amorphous HfO2 surface with an OH density of 6.7 nm⁻², reaction O-H* + HfCl4 → O-HfCl3* + HCl at a full inhibitor layer of 1,2,4-triazole (bound by triazole + OH* → C2H2N3* + H2O; 4.2 per nm²), 1.19 nm² surface unit cell, gas-phase pressure of 10 Pa by transition-state theory on rev-vdW-DF2//r²SCAN+rVV10 (remark: not checked against measurements; from a constrained structure, not a true saddle; one patch of a glass that a learned potential made; with estimated vibrations) → log10 of the site-normalised net rate (s⁻¹) at 150 °C, parallel reactions not considered -18.0, log10 of the site-normalised net rate (s⁻¹) at 250 °C, parallel reactions not considered -14.2, log10 of the site-normalised net rate (s⁻¹) at 350 °C, parallel reactions not considered -12.1